Simulation summary

Formula  Space group  Case  Method  Remark  Result
C  Fd-3m  H interstitial  DD-RSH-CAM  -  nearest-neighbor H-C distance (charge state +1) 1.15 Å; nearest-neighbor H-C distance (charge state 0) 1.12 Å; nearest-neighbor H-C distance (charge state -1) 1.15 Å
amorphous In-Ga-Zn oxide (In:Ga:Zn = 1:3:2)  -  Ga atom (neighbours O at 1.81, 1.84, 1.87 and 1.91 Å; nearest metal Ga at 2.77 Å; 3.61 Å from the defect) at an O vacancy (charge +1; the missing O was bonded to 3 Ga; nearest metals Ga at 1.9 Å, Ga at 1.9 Å, Ga at 2.1 Å, Ga at 3.5 Å and Ga at 3.6 Å)  HSE06 on r2SCAN geometries  not checked against measurements; a learned potential made the glass; this method's Ga and In couplings were 30 to 70% too small in two measured radicals; the isotropic part lacks core polarization; this form is never the stable one in HSE06  ⁶⁹Ga isotropic HFC constant 106 MHz; principal value of A(⁶⁹Ga) with the smallest magnitude 101 MHz; ⁶⁹Ga hyperfine principal value (intermediate in magnitude) 101 MHz; largest-magnitude principal component of the gallium-69 hyperfine interaction 115 MHz
low-density non-crystalline InGaZnO4 (mass density 5.53 g/cm³)  -  Zn atom (bonded to 4 O; 3.25 Å from the defect) at interstitial H (charge -1; as H on metal; nearest metals Zn at 1.6 Å, In at 2.0 Å, Zn at 3.2 Å, Zn at 3.3 Å and In at 3.7 Å)  r²SCAN  not checked against measurements; a learned potential made the glass; usually not the lowest form at this charge; without the cell's charged background, about 0.2 eV higher per unit of positive charge; with the core hole its sign may differ  initial-state contribution to the Zn 1s binding energy shift from the average over Zn atoms in the defect-free film 0.01 eV; ΔE_B(Zn 1s, initial state) with respect to the same site in the defect-free cell 0.01 eV
gaseous NbOF  -  name: fluorooxoniobium  B2GP-PLYP-D3(BJ)//ωB97X-D3(BJ)  not checked against measurements  vertical ionization potential 7.94 eV; IE_ad 7.92 eV; EA (vertical) 1.13 eV
a-SiO2, surface OH number density = 4.1 per nm²  -  etch step (*O)2Si(OH)2 + HCl(g) → (*O)2SiCl(OH) + H2O(g) (HCl replacing OH), at a site where one Si atom starts bonded to O at 1.60, O at 1.63, O at 1.64, O at 1.64 Å, 1.45 nm² cell  transition-state theory on r2SCAN+rVV10  this method missed its lab check on barriers; one patch of a glass that a learned potential made; one site of one small amorphous model; the surface is metastable, as it has a lower form  log10 of the rate per vacant site in s⁻¹ for barrier crossing from the gas phase, 1 Torr and 25 °C -8.2; log10 of the rate per vacant site in s⁻¹ for barrier crossing from the gas phase, 1 Torr and 250 °C -3.6; log10 of the rate per vacant site in s⁻¹ for barrier crossing from the gas phase, 1 Torr and 600 °C -1.1; log10(k/s⁻¹) from the adsorbed state at 25 °C -3.5; log10(k/s⁻¹) from the adsorbed state at 250 °C 3.1; log10(k/s⁻¹) from the adsorbed state at 600 °C 6.6
a-In-Zn-O (cation ratio In:Zn = 1:1)  -  O atom (bonded to 3 In and 1 Zn; 3.12 Å from the defect) at an O vacancy (charge 0; the missing O was bonded to 2 In and 1 Zn; nearest metals In at 1.7 Å, Zn at 1.7 Å, In at 1.8 Å, Zn at 3.4 Å and Zn at 3.5 Å)  r²SCAN  such values missed their lab check; a learned potential made the glass; the sign means little, as η is near 1  electric quadrupole coupling constant C_Q of the O-17 nucleus -2.16 MHz; quadrupolar asymmetry 0.96
phosphorus–oxygen bond rupture in a cluster model of P2O5–SiO2 glass, PO(OH)2-OSi(OH)3, on reaction with HF in aqueous media  -  3 further explicit waters, etchant at 1 mol/L, an alternative to the lowest path found, associative path  r2SCAN-D4/SMD//B3LYP-D4  this method missed its lab check  Gibbs free energy of activation ΔG‡ at 25 °C for the greatest climb from the reactants or any previously reached minimum 108.2 kJ mol⁻¹
BN  F-43m  Mg on B's site, charge +1, 2 unpaired electrons, no free-carrier scattering, 1e20 defects/cm³  PBEsol (partly with r2SCAN force constants) + T-matrix and Boltzmann transport  the same calculation in r2SCAN missed its lab check on dopants that give free carriers; leaves out scattering by the defect's spin or reorientation; rough, as its spin state depends on the k-points  ⟨τ_ph-def⁻¹⟩ at 3 THz (mass difference only) 0.028 ns⁻¹; ⟨τ_ph-def⁻¹⟩ at 4 THz (mass difference only) 0.096 ns⁻¹; ⟨τ_ph-def⁻¹⟩ at 6 THz (mass difference only) 0.60 ns⁻¹; ⟨τ_ph-def⁻¹⟩ at 8 THz (mass difference only) 2.6 ns⁻¹; ⟨τ_ph-def⁻¹⟩ at 12 THz (mass difference only) 35 ns⁻¹; ⟨τ_ph-def⁻¹⟩ at 16 THz (mass difference only) 63 ns⁻¹